1. CsFe(HPO4)F2 (C2221): r²SCAN+U electron density-of-states effective mass 40 m_e, effective DOS N$_{c}$ (T = 300 K) 6.3e+21 cm^-3, spacing of the two lowest conduction bands in the spin channel of the CBM 0.00 eV, valence-band hole effective mass 23 m_e, m$_{dh}$* 18 m_e, effective density of states at the valence band edge at 300 K 1.8e+21 cm^-3
2. orthorhombic ScCoCsSe$_{3}$ (Cmcm): r²SCAN+rVV10 maximum spin moment within an atomic sphere 2.23 μB
3. NbWB (Cmcm): r2SCAN EFG V$_{zz}$ (B) 0.32 ×10²¹ V/m², EFG asymmetry parameter η at the B site 0.73, modulus of the boron nuclear quadrupole coupling e²Qq/h 0.312 MHz, max. NQR freq. (B) 0.169 MHz
4. tetragonal Rh$_{2}$GaO$_{6}$ (P4$_{2}$/mnm): r2SCAN maximum spin moment within an atomic sphere 0.37 μB, altermagnetic stabilisation energy, min E$_{other}$ − min E$_{AM}$ -0.2 meV per magnetic atom
5. Sr5Ga5Si (P-6m2): r2SCAN (remark: metallic, and in good metals electrons carry most of the heat) B/G 1.76, longitudinal elastic wave velocity (v$_{l}$) 3.95 km/s, v$_{t}$ 2.24 km/s, Debye sound velocity v$_{D}$ 2.50 km/s, Θ$_{D}$ 249 K, κ$_{min}$ 0.53 W/m-K
6. La2In3Ga (Pmm2): r2SCAN interband part of Im ε(ω) at a photon energy of 3 eV 14, interband part of Im ε(ω) at a photon energy of 5 eV 8.5
7. cubic AlZnCa$_{2}$ (Fm$\bar{3}$m): r2SCAN V/N 25.2 Å³/atom
8. KNa2PO2S2 (C2): r²SCAN shifted to the HSE06 gap RI (long-wavelength limit) 1.75, electronic contribution to the dielectric constant 3.08, index of refraction at 589 nm 1.79, Δn (long-wavelength limit) 0.135, birefringence Δn at 589 nm 0.152, V-number 32
9. Th2Hg3Sn3 (Pmmm): r2SCAN avg. Bader charge (Th) 1.62 e, avg. Bader charge (Hg) -0.60 e, avg. Bader charge (Sn) -0.48 e
10. monoclinic RbCsSiTe$_{3}$ (C2/m): r²SCAN+rVV10 energy above hull (E$_{hull}$) 6 meV per atom, cohesive energy 3.14 eV atom⁻¹, mass density 4.16 g/cm^3, SOC-corrected formation energy -0.814 eV atom⁻¹
11. hexagonal CdMg$_{3}$Ca$_{2}$ (P6$_{3}$/mmc): r2SCAN formation enthalpy -0.22 eV atom⁻¹
12. tetragonal Sn$_{5}$Ga$_{3}$ (P4/mmm): r2SCAN Ga 4s orbital occupancy per atom 1.5, centre of gravity of the occupied Ga 4s states with respect to the Fermi energy -5.04 eV, Ga 4p orbital occupancy per atom 1.7, centre of gravity of the occupied Ga 4p states with respect to the Fermi energy -4.01 eV, Sn 5s orbital occupancy per atom 1.6, centre of gravity of the occupied Sn 5s states with respect to the Fermi energy -6.51 eV